DFT results

Cs2LiAgBr2Cl2 in No. 25; rVV10; mean atomic volume 31.9 A^3/atom
Y3GaS6 in No. 36; r2SCAN (remark: doubtful); electron effective mass m* 0.67 m_e